Calculations on the band of the Ir-O stretch of O bonded to Ir and Mo (mixed with the Mo-Cl stretch of Cl bonded to Ir and Mo; one mode per cell) at the reacting site after the step MoO2Cl2 → MoOCl2* + O* on bare Ir(111) surface (cell covering 1.0 square nanometres) with DFT (PBEsol) (remark: such values missed their lab check in r2SCAN+rVV10; the product may have lower forms) yield a harmonic vibrational frequency of 334 cm-1.
With HSE06 hybrid DFT, we obtain for a Mo_Si center in 3C-silicon carbide (3C polytype, charge +1, spin 1/2, about D2d symmetry, nucleus: Si with 4 C at 1.88 to 1.89 Å, 4.36 Å from the atom with the most spin, mean of 4 alike) (remark: the isotropic part lacks core polarization) a ²⁹Si principal hyperfine coupling constant (smallest in magnitude) of -0.90 MHz, a ²⁹Si principal hyperfine coupling constant (intermediate in magnitude) of -0.92 MHz and a ²⁹Si A-tensor eigenvalue of greatest magnitude of -1.53 MHz.